Calculated properties

A neutral magnesium-on-cobalt antisite defect in tetragonal MgRuCo<sub>2</sub>C (No. 123) (30-atom supercell, elemental reference states) was studied in HSE06 (remark: doubtful: it includes the strain energy of another functional's geometry), where its E<sub>f</sub> equals 1.63 eV.
monoclinic SrScAgTe<sub>3</sub> (No. 11) was studied in HISS+SOC, where its computed smallest valence-to-conduction band gap at the same k-point equals 1.200 eV and its harmonic mean of the directional hole effective masses equals 0.334 m_0.